DFT results

Calculations on the H-Be pair (H_{i}–Be_{Al}) in wurtzite AlN (charge -1, spin 1/2, about Cs symmetry, nucleus: N with 1 Be at 1.86 Å, 3 Al at 1.87 to 1.91 Å and 1 H at 2.01 Å, 2.01 Å from the atom with the most spin, mean of 2 alike) with r²SCAN on HSE06 geometries (remark: this charge is never the stable one; in a test radical the isotropic part was over 25% off the all-electron value) yield an isotropic hyperfine parameter A_iso of ¹⁴N of 21.5 MHz and a ¹⁴N dipolar HFCC A_dip (A∥ = A_iso + 2A_dip) of 4.87 MHz.